MoCl₅_ads → MoCl₄_ads + Cl_ads on silicon-terminated tetragonal MoSi₂(112) | rev-vdW-DF2 (remark: this method missed its lab check) | reaction barrier measured from the adsorbed reactant 0.09 eV | ETS relative to the gas-phase reactant -3.40 eV
H adatom on Rh(111) precovered with 6.0 H atoms per nm², 1.01 nm² surface supercell | RPBE//rev-vdW-DF2 (remark: the same calculation in rev-vdW-DF2 missed its lab check on clean surfaces) | formation energy w.r.t. H₂ gas -0.32 eV | ΔE_ads relative to the clean surface (positive = weaker adsorption) 0.05 eV